First-principles data

crystal  space group  case  theory  r2SCAN molecular adsorption energy of H₂ [eV]
InVO₄  Cmcm  (110) slab  r²SCAN  -0.28
Mo₃Ga₃Si₂As  C2  (201̄) slab  r²SCAN  -0.66
Ir₂SiO₆  Cmmm  (010) slab  r²SCAN  -0.11
half-Heusler ScNiSb  -  (100) slab  r²SCAN  -0.79
Na₂MgGeO₄  C222₁  (110) slab  r²SCAN  -0.10
MgGeTa₂Mo₂O₁₂  Cmmm  (010) slab  r²SCAN  -0.11
La₆WO₁₂  R3̄  (213̄1) slab  r²SCAN  -0.11
Ti2Te3  R-3  (2-1-16) surface  r²SCAN  -0.30
Al₅Cr₂V₅O₁₈  P1̄  (001) slab  r²SCAN  -0.34
ZrSiSe  P4/nmm  (100) surface  r²SCAN  -0.21
Mg2RhAgSb2  P21/m  (001) surface  r²SCAN  -0.06
ScSi  I4₁/amd  (001) slab  r²SCAN  -0.19
NiCu₁₆ZnGe₆  Pm  (001) slab  r²SCAN  -0.40
HfTaO₃N  P2₁/c  (211̄) slab  r²SCAN  -0.15
BaZnO₂  Cmcm  (011) slab  r²SCAN  -0.11
La₆GaTe₅  P3̄m1  (011̄2) slab  r²SCAN  -0.21